[r²SCAN] hexagonal LaMn₂Rh₃ (P6/mmm): mean Bader basin volume (La) = 21.2 Å³, mean Bader basin volume (Mn) = 12.1 Å³, mean Bader basin volume (Rh) = 20.0 Å³
[r2SCAN+rVV10] monoclinic C₁₄H₁₂FeN₂O₆ (C2/c): mean Bader basin volume (N) = 13.1 Å³, mean Bader basin volume (H) = 5.7 Å³, mean Bader basin volume (Fe) = 9.4 Å³, mean Bader basin volume (C) = 9.0 Å³, mean Bader basin volume (O) = 14.3 Å³
[r2SCAN+rVV10] PuH2Cl6 (C2/c): mean Bader basin volume (Pu) = 18.2 Å³, mean Bader basin volume (H) = 4.7 Å³, mean Bader basin volume (Cl) = 32.6 Å³
[r2SCAN+rVV10] monoclinic TlMg₂In₂Cl₇ (C2/m): mean Bader basin volume (Tl) = 29.7 Å³, mean Bader basin volume (Mg) = 5.3 Å³, mean Bader basin volume (In) = 32.3 Å³, mean Bader basin volume (Cl) = 29.4 Å³
[r2SCAN+rVV10] monoclinic CsNb₂PS₁₀ (Pc): mean Bader basin volume (Cs) = 37.8 Å³, mean Bader basin volume (Nb) = 12.1 Å³, mean Bader basin volume (P) = 9.7 Å³, mean Bader basin volume (S) = 26.9 Å³
[r²SCAN] orthorhombic BaRh₂Si₂ (Fddd): mean Bader basin volume (Ba) = 25.6 Å³, mean Bader basin volume (Rh) = 22.7 Å³, mean Bader basin volume (Si) = 16.1 Å³
[r²SCAN] hexagonal CaY₂Mg₆ (P6/mmm): mean Bader basin volume (Ca) = 17.6 Å³, mean Bader basin volume (Y) = 24.1 Å³, mean Bader basin volume (Mg) = 25.0 Å³
[r²SCAN] tetragonal Ba₂CuO₂Se (P4/mmm): mean Bader basin volume (Ba) = 23.9 Å³, mean Bader basin volume (Cu) = 12.0 Å³, mean Bader basin volume (O) = 12.7 Å³, mean Bader basin volume (Se) = 35.5 Å³